First-principles data

Pb3CdS4 (R-3m)
functional: HSE06
calculated least direct gap: 1.13 eV
calculated band gap with spin-orbit coupling: 0.71 eV

rhombohedral LiGaGeO₄ (No. 146)
functional: r²SCAN
formation energy: -2.07 eV per atom

trigonal Ta₂V₄O₉ (101̄0) (No. 165)
functional: r²SCAN
surface energy: 1.55 J/m²

orthorhombic CsRb₂SeF (No. 33)
functional: HSE06
calculated band gap: 2.92 eV

monoclinic Sr₁₂GdBi₁₁Cu₁₂S₃₆ (No. 6)
functional: r²SCAN
volume: 22.7 Å³ per atom

tetragonal PdAu₇ (114) (No. 139), slab: large
functional: r²SCAN
adsorption energy of H by r2SCAN: -0.17 eV
adsorption energy of O by r2SCAN: 2.23 eV
adsorption energy of H less that of O by r2SCAN: -2.40 eV

monoclinic Rb₃Ba₁₀Cu₂Nb₁₅O₅₀ (001) (No. 10)
functional: r²SCAN
adsorption energy of H2O on a metal or metalloid ion: -0.82 eV
adsorption energy of NH3 on a metal or metalloid ion: -0.65 eV
adsorption energy of H2O on a metal or metalloid ion less that of NH3: -0.17 eV

tetragonal BaCu₂O₂ (No. 141)
functional: r2SCAN+rVV10
formation energy: -1.52 eV per atom

monoclinic In₅Te₆ (010) (No. 12)
functional: r2SCAN+rVV10
surface energy: 0.42 J/m²

trigonal PbTiI₆ (No. 163)
functional: DD-r2SCANH with spin-orbit coupling
excess of the least direct gap over the band gap by DD-r2SCANH: 0.00 eV

tetragonal iron digermanide (No. 140)
functional: r²SCAN
bulk modulus: 117 GPa

SrY3Si4 (Pmmn)
functional: r²SCAN
mean surface energy of the equilibrium shape: 0.63 J/m²
share of the equilibrium shape on its main form of face: 55 %
flatness of the equilibrium shape: 2.4
elongation of the equilibrium shape: 1.28
sphericity of the equilibrium shape: 0.75
formation energy of a 5 nm particle: -0.645 eV per atom